First-principles data

## Sc2Pd3Sn2 (#160)
PET-OMat-S (machine-learned potential) results
remark: without LO-TO splitting
top zone-centre optical mode: 219 cm^-1